Task: estimate the r²SCAN+rVV10 result for Ti$_{3}$Cr$_{2}$Cu$_{2}$Se$_{8}$ in P$\bar{3}$m1.
Answer: magnetic moment 0.67 Bohr magnetons per atom

Q: What does r²SCAN+U give for LiFe2O3 in Cc?
A: The ΔH$_{f}$ is -1.75 eV/atom.

Q: What does r2SCAN meta-GGA give for AlTcZr in Cmcm?
A: The ΔH$_{f}$ is -0.56 eV/atom.

Q: What does r²SCAN+U give for Sr4Fe2Al2O11 in Cmmm?
A: The largest site-resolved magnetic moment is 3.10 μ_B, the saturation magnetisation μ_0M_s is 0.00 T and the min(E$_{non}$-FM) − E$_{FM}$ is -198 meV per magnetic atom.

Task: estimate the r2SCAN meta-GGA result for Zn$_{2}$MnAs$_{2}$ in P$\bar{4}$m2.
Answer: ΔH$_{f}$ -0.23 eV/atom

Q: What does r²SCANh give for ScLaS$_{3}$ in Pnma?
A: The volume per atom is 22.8 Å3/atom.

Task: estimate the DFT (PBE) result for AgKTe in P6$_{3}$/mmc.
Answer: ΔH$_{f}$ -0.66 eV/atom

Task: estimate the r²SCAN+U result for Pr4CoIr3O14 in R-3m, no. 166 (remark: 4f moments left out).
Answer: magnetic moment 0.09 Bohr magnetons per atom

Task: estimate the r2SCAN meta-GGA result for Rb4Sr(O2)3 in P-6.
Answer: ΔH$_{f}$ -1.26 eV/atom

Q: What does r2SCAN meta-GGA give for RbBiS2 in R-3m?
A: The volume per atom is 28.9 Å3/atom.

Q: What does DFT (PBE) give for Sn$_{4}$PdK$_{4}$ in F$\bar{4}$3m?
A: The density is 4.05 g/cm^3, the energy above the lowest-energy combination of other phases is 193 meV atom⁻¹, the E$_{coh}$ per atom is 2.37 eV/atom and the DOS at E$_{F}$ is 0.13 per eV per atom.

Task: estimate the optB86b-vdW result for BiCdO2Br in I4mm.
Answer: magnetic moment 0.00 Bohr magnetons per atom

Task: estimate the r²SCAN+rVV10 result for MnNaH$_{3}$ in R$\bar{3}$m.
Answer: ΔH$_{f}$ -0.18 eV/atom

Q: What does r2SCAN meta-GGA give for OsReY in P3m1?
A: The magnetic moment is 0.00 Bohr magnetons per atom.

Q: What does DFT (PBE) give for La$_{2}$O$_{5}$Te in Cc?
A: The magnetic moment is 0.00 Bohr magnetons per atom.

Task: estimate the r²SCAN+D4 result for PO$_{2}$Cl$_{3}$ in P2$_{1}$.
Answer: magnetic moment 0.00 Bohr magnetons per atom